NiAs-type titanium monosulfide, ε_biax = -2.4% in the (10-10) plane, all other strains zero by LDA → average electron speed at the Fermi level 2.990 10⁵ m/s, strain energy 21.72 meV atom⁻¹, average in-plane normal stress (+ tensile, − compressive) -11.10 GPa
MoGeO2 in R-3m, no. 166, uniaxially strained by -2% along [11-20] by WC → average electron speed at the Fermi level 6.128 10⁵ m/s
ordered Mg0.25Cd0.25Zn0.5 in Cmmm, no. 65 by GGA-PBEsol (remark: doubtful) → average electron speed at the Fermi level 11.24 10⁵ m/s
Y2InC in R-3m, no. 166 by GGA-PBEsol → average electron speed at the Fermi level 2.958 10⁵ m/s, Voigt–Reuss–Hill shear modulus 28.98 GPa, Hill-averaged Young's modulus 76.57 GPa, C11 138.1 GPa, C12 50.13 GPa, C13 34.11 GPa
1T-PdSe2 in P-3m1 by HSE12s (remark: doubtful) → average electron speed at the Fermi level 5.036 10⁵ m/s
SrAlLaIn in P4mm, no. 99 by LAK (remark: doubtful) → average electron speed at the Fermi level 4.903 10⁵ m/s
AgCu in Pm-3m, no. 221, at the lattice parameters of PdCu by OFR2 (remark: doubtful) → average electron speed at the Fermi level 11.16 10⁵ m/s
ordered In0.5Ga0.5Te in P4/mmm, no. 123, at 3 GPa by MVS (remark: doubtful) → average electron speed at the Fermi level 7.888 10⁵ m/s
CdGa in P-6m2, no. 187, at the lattice parameters of MgGa by HSE06 (remark: doubtful) → average electron speed at the Fermi level 13.62 10⁵ m/s
B2 iron monosilicide by r²SCAN (remark: doubtful) → average electron speed at the Fermi level 1.494 10⁵ m/s
TiRhPtAl in I-4m2, no. 119 by LDA → average electron speed at the Fermi level 2.710 10⁵ m/s
hcp cadmium, uniaxially strained by -2.25% along [11-20], zero transverse strain by r²SCAN (remark: doubtful) → average electron speed at the Fermi level 12.81 10⁵ m/s
La2CoGa in R3m, no. 160 by GGA-PBEsol → average electron speed at the Fermi level 2.202 10⁵ m/s, Voigt–Reuss–Hill shear modulus 15.89 GPa, Hill-averaged Young's modulus 41.67 GPa, C11 85.31 GPa, C12 60.85 GPa, C13 28.15 GPa
ordered AgSi0.5Sn0.5 in P4/mmm, no. 123 by GGA-PBEsol (remark: doubtful) → average electron speed at the Fermi level 10.41 10⁵ m/s
Sr2Cu in Fm-3m, no. 225, at the lattice parameters of Sr2Rh by GGA-PBEsol → average electron speed at the Fermi level 3.769 10⁵ m/s, Drude ħω_p (rms average over x, y and z) 3.790 eV, ρ0λ averaged over transport directions 13.99 10⁻¹⁶ Ω m²
AlZn3 in R-3m, +3% biaxial strain in the (0001) plane by r²SCAN-L (remark: doubtful) → average electron speed at the Fermi level 13.88 10⁵ m/s